DFT results

bare Ni(111) substrate, ordered monolayer of the carboxylic acid C5H10O2 (R-COOH → RCOO* + ½ H2, R = butyl), areal density 5.5 nm⁻², 2-molecule supercell by optB88-vdW on rev-vdW-DF2 geometries (remark: this kind of calculation missed its lab check; such changes were mostly too negative; noisy by about 0.05 eV) -> change in work function on coating -1.51 eV
bare Ta(110) substrate, ordered monolayer of the sulfonic acid C4H10O3S (R-SO3H → RSO3* + ½ H2, R = butyl), areal density 5.21 nm⁻², 2-molecule supercell by r2SCAN+rVV10 on rev-vdW-DF2 geometries (remark: this kind of calculation missed its lab check; such changes were mostly too negative) -> change in work function on coating -2.89 eV
bare Ir(111), ordered monolayer of the amine C12H27N (R-NH2 → RNH2*, R = dodecyl), 3.93 molecules per nm², 1 per cell by r2SCAN+rVV10 on rev-vdW-DF2 geometries (remark: this kind of calculation missed its lab check; such changes were mostly too negative) -> change in work function on coating -3.15 eV
bare monoclinic ZrO2(001), ordered monolayer of the carboxylic acid C9H18O2 (R-COOH → RCOO* + H*, R = octyl, H* on a surface anion), 3.73 molecules per nm², 1 per cell by optB88-vdW on rev-vdW-DF2 geometries (remark: this kind of calculation missed its lab check; such changes were mostly too negative; the surface may rebuild to a lower form; includes a rearrangement of the surface) -> change in work function on coating (the step in the vacuum level, with no band bending) -1.66 eV
bare Ag(111) substrate, ordered monolayer of the phosphonic acid C11H23O3P (R-PO(OH)2 → RPO3H* + ½ H2, R = undec-10-enyl), areal density 4.63 nm⁻², 1-molecule supercell by BEEF-vdW on rev-vdW-DF2 geometries (remark: this kind of calculation missed its lab check; such changes were mostly too negative) -> change in work function on coating -0.21 eV
bare Ru(0001) substrate, ordered monolayer of the thiol C6H5F9S (R-SH → RS* + ½ H2, R = 1H,1H,2H,2H-perfluorohexyl), areal density 2.27 nm⁻², 1-molecule supercell by optB88-vdW on rev-vdW-DF2 geometries (remark: this kind of calculation missed its lab check; such changes were mostly too negative; noisy by about 0.05 eV) -> change in work function on coating -1.08 eV
pristine (110) surface of rutile TiO2, ordered monolayer of the thiol C6H5F9S (R-SH → RS* + H*, R = 1H,1H,2H,2H-perfluorohexyl, H* on a surface anion), areal density 3.49 nm⁻², 2-molecule supercell by optB88-vdW on rev-vdW-DF2 geometries (remark: this kind of calculation missed its lab check; sensitive to the slab's thickness; such changes were mostly too negative; protons moved, so the layer isn't quite the equation's product) -> change in work function on coating (the step in the vacuum level, with no band bending) 0.14 eV
bare tetragonal SrTiO3(001), TiO2-ended, ordered monolayer of the sulfonic acid C6H6O3S (R-SO3H → RSO3* + H*, R = phenyl, H* on a surface anion), areal density 2.2 nm⁻², 2-molecule supercell by rev-vdW-DF2 (remark: this kind of calculation missed its lab check; such changes were mostly too negative) -> change in work function on coating (the step in the vacuum level, with no band bending) 0.55 eV